intermetallic MgMo2Ni2Rh (I4mm, No. 107)
functional: r2SCAN
near-Fermi-level density of states (DOS, window half-width ≈ 0.4 eV): 0.692 states/eV per atom

intermetallic Y10CdAg (I4/mmm, No. 139)
functional: r2SCAN
near-Fermi-level density of states (DOS, window half-width ≈ 0.4 eV): 1.443 states/eV per atom
arithmetic mean of the Voigt and Reuss shear moduli: 20.27 GPa
Hill-averaged Young's modulus: 52.34 GPa
Y5Ag–Y5Cd mixing energy (P4/mmm endmembers as reference): 3.971 meV atom⁻¹
ν_H: 0.291
longitudinal sound speed in the polycrystalline material: 3.706 km s⁻¹

GeRhSi2Sr (I4mm, No. 107), Ga at the Si position, sublattice concentration 1/10
functional: PBEsol
near-Fermi-level density of states (DOS, window half-width ≈ 0.4 eV): 0.399 states/eV per atom

PtPd2Au (C2/m), In substituting for Au, 1 in 9
functional: HSE06
near-Fermi-level density of states (DOS, window half-width ≈ 0.4 eV): 0.819 states/eV per atom